Computed values

Within PBEsol, tin at the germanium position (site 2 of 4) in Ta₅V₅Ge₆ in Amm2 (substitution level 1/12) is found to have a density of states within about 0.4 eV of the Fermi level of 0.711 states/eV per atom.